orthorhombic intermetallic CaYRh2Ga (Imm2), (101) slab, top layer Ga, then Y / DFT-r2SCAN / vacuum work function: 3.62 eV
rhombohedral aluminum vanadium fluoride (AlVF6) (R-3) / r2SCAN+U / atomic volume: 11.6 Å^3/atom